Calculated properties

| compound | symmetry | system | functional | remark | result |
|---|---|---|---|---|---|
| Sc2InAlO6 | R3 | at 4 GPa | r2SCAN | without LO-TO splitting | maximum zone-center phonon frequency (no LO-TO splitting) 679 cm⁻¹ |
| monoclinic ordered PbS<sub>0.25</sub>Se<sub>0.25</sub>Te<sub>0.5</sub> | C2/m | - | PBE | doubtful | electron band mass 0.14 m0 |